Simulation summary

Ba6Y2Ti4O17 (barium yttrium titanium oxide) [P6_3/mmc] was studied in r2SCAN, where its strain ε of the best symmetry-retaining coincidence lattice with Si(111) equals 12.4 %, its area of the smallest cell lattice-matched to silicon (111) to within 2% equals 90 Å², its epitaxial strain on Si(111) (best simple symmetry-preserving lattice match) equals 12.4 % and its misfit strain for the best simple lattice match to Si(111) equals 12.4 %.